We ran r2SCAN+rVV10 on FePdSe4 [No. 2] (remark: doubtful: it includes the strain energy of another functional's geometry) and found that its ΔE relative to the P21/c configuration is 4.602 meV/atom.